CrPbO4 (Cmmm), +1% biaxial strain in the (001) plane, other dimensions held by SevenNet-l3i5 (machine-learned potential) -> energy relative to the unstrained cell 1.610 meV/atom, mean in-plane stress, positive in tension 2.007 GPa
Co<sub>3</sub>PdB<sub>2</sub> (Fmm2, no. 42), uniaxial strain ∥ [001]: +1.5% by PET-OMat-S (machine-learned potential) -> energy relative to the unstrained cell 1.502 meV/atom, uniaxial stress, positive in tension 3.382 GPa
bazirite (barium zirconium silicate), (0001) plane strained biaxially by -4.5% by rigid-ion Morse (force field) -> energy relative to the unstrained cell 28.86 meV/atom, mean in-plane stress, positive in tension -7.248 GPa
TiNbSi4 (F222), -1.5% uniaxial strain along [001] by SevenNet-l3i5 (machine-learned potential) -> energy relative to the unstrained cell 3.272 meV/atom, uniaxial stress, positive in tension -4.847 GPa
Ti<sub>8</sub>N<sub>5</sub> (P-4m2, no. 115), +1.5% biaxial strain parallel to (100), zero out-of-plane strain by GFN1-xTB (tight binding) -> energy relative to the unstrained cell 7.043 meV/atom, mean in-plane stress, positive in tension 6.029 GPa
ordered InTe<sub>0.25</sub>Se<sub>0.5</sub>S<sub>0.25</sub> (P3m1, no. 156), [1-100] axis strained by -3.6%, remaining dimensions unchanged by SevenNet-l3i5+D3(BJ) (machine-learned potential) -> energy relative to the unstrained cell 6.619 meV/atom, uniaxial stress, positive in tension -1.968 GPa
Sn<sub>7</sub>Si<sub>5</sub> (P3m1, no. 156), uniaxial strain ∥ [11-20]: +2.4% by SevenNet-l3i5 (machine-learned potential) -> energy relative to the unstrained cell 2.273 meV/atom, uniaxial stress, positive in tension 1.061 GPa
MnCoNi<sub>2</sub> (Pmmm, no. 47), uniaxial strain ∥ [100]: -1.6% by MEAM (force field) -> energy relative to the unstrained cell 1.991 meV/atom, uniaxial stress, positive in tension -3.615 GPa
CdI2-type hafnium disulfide, uniaxial strain ∥ [11-20]: +1% by PBE+D3(BJ) -> energy relative to the unstrained cell 0.859 meV/atom, uniaxial stress, positive in tension 1.356 GPa
InWO3 (Pm-3m), -0.75% uniaxial strain along [001] by PET-OMat-S (machine-learned potential) -> energy relative to the unstrained cell 0.517 meV/atom, uniaxial stress, positive in tension -1.645 GPa
ordered BaHf<sub>0.5</sub>Zr<sub>0.5</sub>O<sub>3</sub> (Fm-3m, no. 225), (001) plane strained biaxially by -0.5% by DFT-PBEsol -> energy relative to the unstrained cell 0.981 meV/atom, mean in-plane stress, positive in tension -1.935 GPa
MnFe<sub>2</sub>Si (R-3m, no. 166), (11-20) plane strained biaxially by +1.5% by MACE-MPA-0 (machine-learned potential) -> energy relative to the unstrained cell 5.816 meV/atom, mean in-plane stress, positive in tension 5.526 GPa